zirconium replacing nickel at the NiSi0.5Ge0.5(010)-on-Si0.5Ge0.5(001) interface, 1.62×10¹⁴ per cm² by r2SCAN (remark: another sort of site lies lower; a lone dopant may differ; an idealized interface; this method failed its lab check) → ΦBn 0.39 eV, p-type Schottky barrier height 0.21 eV